Calculated properties

Within r2SCAN-D4//ωB97X-D3(BJ), the reaction Cr(CO)4(PH3)(g) + e⁻ → Cr(CO)4⁺(g) + PH3(g) + 2e⁻ (remark: not checked against measurements; a ground state's spin is unsure) is found to have a thermodynamic threshold (T = 0 K) of 9.14 eV. the gas-phase dissociative ionization e⁻ + MoMe6 → MoMe5 + CH3⁺ + 2 e⁻ was studied in CCSD(T)//ωB97X-D3(BJ) (remark: not checked against measurements), where its thermodynamic threshold (T = 0 K) equals 10.90 eV. Within CCSD(T)//ωB97X-D3(BJ), the gas-phase dissociative electron attachment e⁻ + ScCl2(NEtMe) → ScCl(NEtMe) + Cl⁻ (remark: not checked against measurements) is found to have a thermodynamic threshold (T = 0 K) of 1.90 eV. the gas-phase ion-pair formation e⁻ + BMe2(SiMe3) → BMe(SiMe3)⁺ + CH3⁻ + e⁻ was studied in CCSD(T)//ωB97X-D3(BJ) (remark: not checked against measurements), where its thermodynamic threshold (T = 0 K) equals 10.15 eV. Within ωB97M-V//ωB97X-D3(BJ), the gas-phase dissociative electron attachment e⁻ + Zr(OMe)4(PH3) → Zr(OMe)3(PH3) + OCH3⁻ (remark: not checked against measurements) is found to have a thermodynamic threshold (T = 0 K) of 3.30 eV. the gas-phase ion-pair formation e⁻ + Ge(hmds)(OH) → Ge(OH)⁺ + hmds⁻ + e⁻ (hmds: bis(trimethylsilyl)amido) was studied in PBE0-D3(BJ)//ωB97X-D3(BJ) (remark: not checked against measurements), where its thermodynamic threshold (T = 0 K) equals 8.29 eV. gas-phase dissociative attachment (e + La(OAc)3 → OAc + La(OAc)2⁻) was studied in r2SCAN-D4//ωB97X-D3(BJ) (remark: not checked against measurements), where its thermodynamic threshold (T = 0 K) equals 5.21 eV. Within B2GP-PLYP-D3(BJ)//ωB97X-D3(BJ), the gas-phase dissociative ionization e⁻ + LaCl3(thf) → LaCl2(thf) + Cl⁺ + 2 e⁻ (thf: tetrahydrofuran) (remark: not checked against measurements) is found to have a thermodynamic threshold (T = 0 K) of 18.53 eV. the gas-phase dissociative ionization e⁻ + Ti(CH2Ph)Cl3 → TiCl3 + CH2Ph⁺ + 2 e⁻ was studied in B2GP-PLYP-D3(BJ)//ωB97X-D3(BJ) (remark: not checked against measurements), where its thermodynamic threshold (T = 0 K) equals 9.20 eV. Within PBE0-D3(BJ)//ωB97X-D3(BJ), the gas-phase dissociative electron attachment e⁻ + Ru(NH2)(hfac)(CO)2 → Ru(hfac)(CO)2⁻ + NH2 (hfac: hexafluoroacetylacetonato) (remark: not checked against measurements) is found to have a thermodynamic threshold (T = 0 K) of -0.43 eV. the gas-phase ion-pair formation e⁻ + HfF2(NMe2)2 → HfF2(NMe2)⁻ + NMe2⁺ (rearranged) + e⁻ was studied in r2SCAN-D4//ωB97X-D3(BJ) (remark: not checked against measurements), where its thermodynamic threshold (T = 0 K) equals 9.21 eV. the gas-phase dissociative electron attachment e⁻ + Hf(NHtBu)(OMe)3 → Hf(OMe)3 + NHtBu⁻ was studied in ωB97M-V//ωB97X-D3(BJ) (remark: not checked against measurements), where its thermodynamic threshold (T = 0 K) equals 3.62 eV. the gas-phase dissociative ionization e⁻ + FeCpEt(CO)2 → FeEt(CO)2⁺ + Cp + 2 e⁻ was studied in PBE0-D3(BJ)//ωB97X-D3(BJ) (remark: not checked against measurements), where its thermodynamic threshold (T = 0 K) equals 10.08 eV. the gas-phase ion-pair formation e⁻ + Sc(NH2)(OiPr)2 → Sc(OiPr)2⁺ + NH2⁻ + e⁻ was studied in B2GP-PLYP-D3(BJ)//ωB97X-D3(BJ) (remark: not checked against measurements), where its thermodynamic threshold (T = 0 K) equals 9.10 eV. the gas-phase dissociative ionization e⁻ + Zr(tBu)(OMe)3 → Zr(tBu)(OMe)2 + OCH3⁺ (rearranged) + 2 e⁻ was studied in PBE0-D3(BJ)//ωB97X-D3(BJ) (remark: not checked against measurements), where its thermodynamic threshold (T = 0 K) equals 12.21 eV. Within ωB97M-V//ωB97X-D3(BJ), the gas-phase ion-pair formation e⁻ + Ta(NMe2) → Ta⁻ + NMe2⁺ (rearranged) + e⁻ (remark: not checked against measurements; an atom's spin-orbit lowering may be too small) is found to have a thermodynamic threshold (T = 0 K) of 9.38 eV. the gas-phase ion-pair formation e⁻ + NbF5(AsH3) → NbF5⁻ + AsH3⁺ + e⁻ was studied in CCSD(T)//ωB97X-D3(BJ) (remark: not checked against measurements), where its thermodynamic threshold (T = 0 K) equals 8.19 eV. the gas-phase dissociative ionization e⁻ + MoCp(OMe) → MoCp + OCH3⁺ (rearranged) + 2 e⁻ was studied in CCSD(T)//ωB97X-D3(BJ) (remark: not checked against measurements), where its thermodynamic threshold (T = 0 K) equals 12.23 eV. the dissociative ionization channel WF6(thf) + e⁻ → WF5(thf)⁺ + F + 2 e⁻ in the gas phase (thf: tetrahydrofuran) was studied in r2SCAN-D4//ωB97X-D3(BJ) (remark: not checked against measurements), where its thermodynamic threshold (T = 0 K) equals 11.43 eV. the gas-phase dissociative ionization e⁻ + NbCl4(OiPr) → NbCl3(OiPr) + Cl⁺ + 2 e⁻ was studied in ωB97M-V//ωB97X-D3(BJ) (remark: not checked against measurements), where its thermodynamic threshold (T = 0 K) equals 16.04 eV. Within r2SCAN-D4//ωB97X-D3(BJ), the gas-phase ion-pair formation e⁻ + LaH(iPr)2 → LaH(iPr)⁺ + iPr⁻ + e⁻ (remark: not checked against measurements) is found to have a thermodynamic threshold (T = 0 K) of 7.68 eV. the gas-phase dissociative electron attachment e⁻ + NbO(OH)(OiPr)2 → Nb(OH)(OiPr)2 + O⁻ was studied in PBE0-D3(BJ)//ωB97X-D3(BJ) (remark: not checked against measurements; a ground state's spin is unsure), where its thermodynamic threshold (T = 0 K) equals 6.37 eV. Within CCSD(T)//ωB97X-D3(BJ), the gas-phase dissociative ionization e⁻ + TaCl4(OMe) → TaCl3(OMe) + Cl⁺ + 2 e⁻ (remark: not checked against measurements) is found to have a thermodynamic threshold (T = 0 K) of 16.82 eV. the gas-phase dissociative ionization e⁻ + Cu(acac)(NMe3) → Cu(NMe3)⁺ + acac + 2 e⁻ (acac: acetylacetonato) was studied in PBE0-D3(BJ)//ωB97X-D3(BJ) (remark: not checked against measurements), where its thermodynamic threshold (T = 0 K) equals 9.55 eV. Within PBE0-D3(BJ)//ωB97X-D3(BJ), the gas-phase dissociative ionization e⁻ + RhCp(NCMe) → Rh(NCMe) + Cp⁺ + 2 e⁻ (NCMe: acetonitrile) (remark: not checked against measurements) is found to have a thermodynamic threshold (T = 0 K) of 11.71 eV. the gas-phase dissociative ionization e⁻ + FeCpCl → FeCp + Cl⁺ + 2 e⁻ was studied in CCSD(T)//ωB97X-D3(BJ) (remark: not checked against measurements; a ground state's spin is unsure), where its thermodynamic threshold (T = 0 K) equals 17.66 eV. the gas-phase dissociative electron attachment e⁻ + GaCl2(OiPr) → GaCl(OiPr)⁻ + Cl was studied in CCSD(T)//ωB97X-D3(BJ) (remark: not checked against measurements), where its thermodynamic threshold (T = 0 K) equals 1.51 eV. the gas-phase ion-pair formation e⁻ + W(NtBu)2(NMe2) → W(NtBu)2⁻ + NMe2⁺ (rearranged) + e⁻ was studied in PBE0-D3(BJ)//ωB97X-D3(BJ) (remark: not checked against measurements), where its thermodynamic threshold (T = 0 K) equals 8.60 eV. Within ωB97M-V//ωB97X-D3(BJ), the gas-phase dissociative ionization e⁻ + SiF3(iPr-amd) → SiF3⁺ + iPr-amd + 2 e⁻ (iPr-amd: N,N'-diisopropylacetamidinato) (remark: not checked against measurements) is found to have a thermodynamic threshold (T = 0 K) of 13.87 eV. Within B2GP-PLYP-D3(BJ)//ωB97X-D3(BJ), the gas-phase dissociative ionization e⁻ + Ti(OMe)4(OMe2) → Ti(OMe)4⁺ + Me2O + 2 e⁻ (remark: not checked against measurements) is found to have a thermodynamic threshold (T = 0 K) of 9.21 eV. the gas-phase dissociative ionization e⁻ + Hf(NHMe)(NMe2)3 → Hf(NHMe)(NMe2)2 + NMe2⁺ (rearranged) + 2 e⁻ was studied in r2SCAN-D4//ωB97X-D3(BJ) (remark: not checked against measurements), where its thermodynamic threshold (T = 0 K) equals 9.79 eV. the dissociative (e,2e) reaction of gas-phase WCl4Br leading to neutral WCl4 and the Br⁺ ion was studied in CCSD(T)//ωB97X-D3(BJ) (remark: not checked against measurements; some of this molecule's thresholds have a large triples correction), where its thermodynamic threshold (T = 0 K) equals 13.78 eV.